First-principles data

[r2SCAN with HSE06 band edges] Bi3In5S12 (space group C2/m), H at an interstitial site (H_i), in the growth that favours it most (remark: further charges may be stable): formation energy (E_F = E_g/2) = 0.33 eV
[r2SCAN with HSE06 band edges] SrAl2O4 (space group P63), native O interstitial (O_i), in the growth that favours it most (remark: further charges may be stable): formation energy (E_F = E_g/2) = 1.90 eV